1. B3 aluminum monophosphide, applied [110]–[001] shear of +1.12%: r2SCAN lowest optical phonon frequency at Γ (imaginary shown as negative) 437.7 cm^-1
2. trimagnesium diarsenide [Pn3̄m, no. 224], (001) in-plane biaxial strain of +2.4%: PET-OMat-S+D3(BJ) (machine-learned potential) lowest optical phonon frequency at Γ (imaginary shown as negative) -62.67 cm^-1
3. HfSSe, 2D form, strained +1% along both in-plane axes: WC lowest optical phonon frequency at Γ (imaginary shown as negative) 106.5 cm^-1
4. O3-NaO₂Sc [R3̄m, no. 166]: PBEsol lowest optical phonon frequency at Γ (imaginary shown as negative) 166.2 cm^-1
5. AgAlSSe [I2₁2₁2₁, no. 24]: vdW-DF-cx lowest optical phonon frequency at Γ (imaginary shown as negative) -28.15 cm^-1
6. elemental sulfur [P3₁21, no. 152]: PBEsol+D3 lowest optical phonon frequency at Γ (imaginary shown as negative) 178.9 cm^-1
7. CaGeMoO₆ [P312, no. 149]: PET-MAD-S 1.6 (machine-learned potential) lowest optical phonon frequency at Γ (imaginary shown as negative) -27.06 cm^-1
8. AgCsO [I4/mmm, no. 139], +2% equibiaxial strain in (001), other strain components zero: PBE lowest optical phonon frequency at Γ (imaginary shown as negative) 34.28 cm^-1
9. silicon(IV) oxide [P6₂22, no. 180], -0.5% axial strain in the [0001] direction: PBE (remark: doubtful) lowest optical phonon frequency at Γ (imaginary shown as negative) -39.20 cm^-1
10. Pt6GeSi2 [P-6]: PET-OMat-S (machine-learned potential) lowest optical phonon frequency at Γ (imaginary shown as negative) -27.93 cm^-1
11. AuZn₂ [I4/mmm, no. 139], +1.5% axial strain in the [110] direction: PBEsol lowest optical phonon frequency at Γ (imaginary shown as negative) 105.5 cm^-1
12. barium metatitanate [Amm2, no. 38]: rigid-ion Morse (force field) (remark: doubtful) lowest optical phonon frequency at Γ (imaginary shown as negative) 191.8 cm^-1
13. hcp palladium [P6₃/mmc, no. 194], applied [11̄00]–[0001] shear of +2.25%: PBEsol lowest optical phonon frequency at Γ (imaginary shown as negative) 71.13 cm^-1
14. AgCuPdSn [F4̄3m, no. 216]: PET-OMat-S (machine-learned potential) lowest optical phonon frequency at Γ (imaginary shown as negative) 102.2 cm^-1
15. ScInN2 [R-3m], -0.75% biaxial strain in the (0001) plane: AM05 lowest optical phonon frequency at Γ (imaginary shown as negative) 140.0 cm^-1
16. cubic strontium molybdenum trioxide [Pm3̄m, no. 221]: PBEsol+U lowest optical phonon frequency at Γ (imaginary shown as negative) 104.5 cm^-1
17. CdS₂TeZn₂ [Imm2, no. 44], with the lattice vectors of MgZn₂S₂Te: PBE lowest optical phonon frequency at Γ (imaginary shown as negative) 42.83 cm^-1
18. Ge₅Si₄Sn [I4̄m2, no. 119]: PET-OMAD-S (machine-learned potential) lowest optical phonon frequency at Γ (imaginary shown as negative) 45.57 cm^-1
19. CdO₂Sn [P4mm, no. 99]: SevenNet-l3i5+D3(BJ) (machine-learned potential) (remark: doubtful: it relaxed to a cell whose proportions differ from the given one's by over 8%) lowest optical phonon frequency at Γ (imaginary shown as negative) 93.44 cm^-1
20. CGe₃Nb₄ [P4̄3m, no. 215]: PET-MAD-S 1.6 (machine-learned potential) lowest optical phonon frequency at Γ (imaginary shown as negative) -39.90 cm^-1
21. N₈Pb₃Si₃ [P6̄, no. 174]: MACE-MPA-0+D3(BJ) (machine-learned potential) lowest optical phonon frequency at Γ (imaginary shown as negative) -127.4 cm^-1
22. BiSbSnTe₄, 2D form: PBEsol lowest optical phonon frequency at Γ (imaginary shown as negative) 28.48 cm^-1
23. ZrSi5C2Ge4 [Cm]: PET-OMat-S (machine-learned potential) lowest optical phonon frequency at Γ (imaginary shown as negative) 44.44 cm^-1
24. SnF2Br2 [Cmmm], -2.4% biaxial strain in the (010) plane: rVV10 lowest optical phonon frequency at Γ (imaginary shown as negative) 34.29 cm^-1
25. CdPb₂Se₃ [P3̄m1, no. 164]: MACE-MPA-0 (machine-learned potential) lowest optical phonon frequency at Γ (imaginary shown as negative) 41.75 cm^-1
26. trichromium silicide [Pm3̄n, no. 223]: PBEsol lowest optical phonon frequency at Γ (imaginary shown as negative) 218.2 cm^-1
27. rock-salt potassium fluoride, -1% axial strain in the [001] direction: r2SCAN+D3(BJ)-ATM lowest optical phonon frequency at Γ (imaginary shown as negative) 197.0 cm^-1, average ε_∞ 1.949, directionally averaged long-wavelength refractive index 1.396, refractive index difference n_e − n_o 0.000 [experimental value: unstrained KF (Fm-3m): electronic permittivity = 1.85, refractive index = 1.363 (at 589 nm)]
28. skutterudite rhodium triantimonide: PET-OMat-S (machine-learned potential) lowest optical phonon frequency at Γ (imaginary shown as negative) 70.68 cm^-1
29. Al₂AsGaSb₂ [P3m1, no. 156]: LDA lowest optical phonon frequency at Γ (imaginary shown as negative) 44.53 cm^-1
30. GeMgN₄Sn₂ [I4̄, no. 82]: PET-MAD-S 1.6 (machine-learned potential) lowest optical phonon frequency at Γ (imaginary shown as negative) 66.97 cm^-1
31. Ge3Si5 [Cm]: r2SCAN lowest optical phonon frequency at Γ (imaginary shown as negative) 87.09 cm^-1
32. ε-titanium(II) hydride [I4/mmm, no. 139], (001) in-plane biaxial strain of -0.8%: PET-OMAD-S (machine-learned potential) lowest optical phonon frequency at Γ (imaginary shown as negative) 1163 cm^-1